Simulation summary

compound	symmetry	theory	result
C₁₃H₁₂O₂	P-1	r2SCAN+rVV10	elastic constant (C24) 0.2 GPa; elastic constant (C25) -0.8 GPa; elastic constant (C26) -1.3 GPa; elastic constant (C34) 1.2 GPa; elastic constant (C35) 5.3 GPa; elastic constant (C36) 0.2 GPa
Mg3Co2Ga7	C2/c	r²SCAN	elastic constant (C44) 56.6 GPa; elastic constant (C55) 53.3 GPa; elastic constant (C66) 34.8 GPa; elastic constant (C15) 15.6 GPa; elastic constant (C25) -6.0 GPa; elastic constant (C35) 0.4 GPa
Ni₅Mg	Cmmm	r²SCAN	elastic constant (C44) 119 GPa; elastic constant (C55) 125 GPa; elastic constant (C66) 114 GPa
Ga₄Cu₃RuCa₂	P-4m2	r²SCAN	elastic constant (C11) 127 GPa; elastic constant (C12) 56.6 GPa; elastic constant (C13) 77.1 GPa; elastic constant (C33) 129 GPa; elastic constant (C44) 47.3 GPa; elastic constant (C66) 50.0 GPa
MoTbO₄F	P2₁/c	r²SCAN	elastic constant (C11) 146 GPa; elastic constant (C12) 68.5 GPa; elastic constant (C13) 63.5 GPa; elastic constant (C22) 145 GPa; elastic constant (C23) 58.0 GPa; elastic constant (C33) 158 GPa
Ti3TaMn4	Pmmm	r²SCAN	elastic constant (C44) 96.6 GPa; elastic constant (C55) 57.2 GPa; elastic constant (C66) 58.2 GPa
ordered Ga₁.₅Al₀.₅O₃	R-3	r²SCAN	elastic constant (C11) 431 GPa; elastic constant (C12) 182 GPa; elastic constant (C13) 134 GPa; elastic constant (C33) 404 GPa; elastic constant (C44) 96.9 GPa; elastic constant (C14) -20.9 GPa
Co(C₄H₆N₈)(N₃)₂	P-1	r2SCAN+rVV10	elastic constant (C11) 99.4 GPa; elastic constant (C12) 3.0 GPa; elastic constant (C13) 4.9 GPa; elastic constant (C22) 49.6 GPa; elastic constant (C23) 37.8 GPa; elastic constant (C33) 50.6 GPa
C₆H₈BaN₆O₈	P-1	r2SCAN+rVV10	elastic constant (C11) 39.1 GPa; elastic constant (C12) 26.2 GPa; elastic constant (C13) 28.1 GPa; elastic constant (C22) 44.6 GPa; elastic constant (C23) 31.1 GPa; elastic constant (C33) 94.2 GPa
PtRhCo	I4mm	r²SCAN	elastic constant (C11) 438 GPa; elastic constant (C12) 117 GPa; elastic constant (C13) 183 GPa; elastic constant (C33) 315 GPa; elastic constant (C44) 136 GPa; elastic constant (C66) 74.7 GPa
ordered Cd₀.₅Zn₀.₅Se	Pmn2₁	r2SCAN+rVV10	elastic constant (C11) 85.9 GPa; elastic constant (C12) 49.9 GPa; elastic constant (C13) 38.5 GPa; elastic constant (C22) 92.8 GPa; elastic constant (C23) 41.4 GPa; elastic constant (C33) 98.8 GPa
Ga₂CaSr₂Ge₂	Immm	r²SCAN	elastic constant (C11) 120 GPa; elastic constant (C12) 17.0 GPa; elastic constant (C13) 22.3 GPa; elastic constant (C22) 83.0 GPa; elastic constant (C23) 21.8 GPa; elastic constant (C33) 92.7 GPa
BaLaAgTe3	P21/m	r2SCAN+rVV10	elastic constant (C11) 45.4 GPa; elastic constant (C12) 26.8 GPa; elastic constant (C13) 23.1 GPa; elastic constant (C22) 73.4 GPa; elastic constant (C23) 20.2 GPa; elastic constant (C33) 61.6 GPa
Pt₂KSe₃	R-3m	r2SCAN+rVV10	elastic constant (C11) 89.2 GPa; elastic constant (C12) 32.6 GPa; elastic constant (C13) 19.7 GPa; elastic constant (C33) 34.9 GPa; elastic constant (C44) 11.0 GPa; elastic constant (C14) -2.0 GPa
V5W5Si6	Cm	r²SCAN	elastic constant (C44) 125 GPa; elastic constant (C55) 159 GPa; elastic constant (C66) 126 GPa; elastic constant (C15) 3.2 GPa; elastic constant (C25) 0.4 GPa; elastic constant (C35) 0.9 GPa
Cu₂Li₂TeO₆	C2/m	r²SCAN	elastic constant (C44) 25.9 GPa; elastic constant (C55) 33.1 GPa; elastic constant (C66) 65.3 GPa; elastic constant (C15) 11.5 GPa; elastic constant (C25) -7.5 GPa; elastic constant (C35) -9.5 GPa